First-principles data

Within HSE, Ag5Y (P4/mmm) is found to have a density of states within about 0.2 eV of the Fermi level of 0.325 states/eV per atom.
Within DFT-LDA, ordered Ga0.75Al0.25P0.5Sb0.5 (No. 156) is found to have a density of states within about 0.2 eV of the Fermi level of 0.051 states/eV per atom.
Within r²SCAN+D3(BJ)-ATM, Sr6AsN (No. 12) (-3% [100] uniaxial strain) is found to have a density of states within about 0.2 eV of the Fermi level of 0.764 states/eV per atom, an energy relative to the unstrained cell of 3.741 meV/atom and a uniaxial stress, positive in tension of -0.912 GPa.
Within GGA-PBEsol, Au2In3 (No. 164) (fixed Ir2In3 cell) is found to have a density of states within about 0.2 eV of the Fermi level of 0.349 states/eV per atom, a Drude plasma energy (mean over directions) of 7.060 eV, a Drude plasma energy (in the basal plane) of 7.065 eV, a Drude plasma energy (along c) of 7.048 eV, a resistivity times mean free path, ρλ (mean over directions) of 11.22 10⁻¹⁶ Ω m² and a resistivity times mean free path, ρλ (in the basal plane) of 11.73 10⁻¹⁶ Ω m².
Within DFT-LDA, CrC (No. 225) (-1.6% isotropic strain within the (110) plane) is found to have a density of states within about 0.2 eV of the Fermi level of 1.012 states/eV per atom, a mean Fermi velocity of 3.229 10⁵ m/s, a largest spin moment on one atom of 0.000 μB, an energy relative to the unstrained cell of 8.362 meV/atom and a mean in-plane stress, positive in tension of -10.30 GPa.
Si4GeC3 (P-43m) (+1.6% biaxial strain in the (001) plane, other dimensions held) was studied in rMS-RPBEl, where its density of states within about 0.2 eV of the Fermi level equals 0.130 states/eV per atom, its energy relative to the unstrained cell equals 7.141 meV/atom and its mean in-plane stress, positive in tension equals 5.617 GPa.
Within LAK, Zr4AuCu (No. 97) is found to have a density of states within about 0.2 eV of the Fermi level of 1.209 states/eV per atom.
Within GGA-PBEsol, YScIn6 (P4/mmm) is found to have a density of states within about 0.2 eV of the Fermi level of 0.562 states/eV per atom, a shear modulus (Hill average) of 38.80 GPa, a Young's modulus (Hill average) of 97.07 GPa, an elastic constant C11 of 106.9 GPa, an elastic constant C12 of 53.33 GPa and an elastic constant C13 of 37.92 GPa.
TiCoAgCu (P4mm) (at 4 GPa) was studied in DFT-LDA, where its density of states within about 0.2 eV of the Fermi level equals 0.872 states/eV per atom and its mean Fermi velocity equals 2.341 10⁵ m/s.
D022 VPt3 (No. 139) (+2% isotropic strain within the (100) plane) was studied in BEEF-vdW, where its density of states within about 0.2 eV of the Fermi level equals 0.913 states/eV per atom, its mean Fermi velocity equals 3.215 10⁵ m/s, its spin polarisation near the Fermi level equals 36.24 %, its largest spin moment on one atom equals 0.862 μB, its energy relative to the unstrained cell equals 9.315 meV/atom and its mean in-plane stress, positive in tension equals 4.900 GPa. Experiment gives unstrained VPt3 (phase not stated) an ordered moment of 1 μB (for V, 1.7 K, atomically ordered).
Within vdW-DF-cx, TiMo2Pt (No. 216) is found to have a density of states within about 0.2 eV of the Fermi level of 1.449 states/eV per atom and a mean Fermi velocity of 2.407 10⁵ m/s.
Within DFT-LDA, RhCu2Ga (No. 123) is found to have a density of states within about 0.2 eV of the Fermi level of 0.219 states/eV per atom and a mean Fermi velocity of 6.834 10⁵ m/s.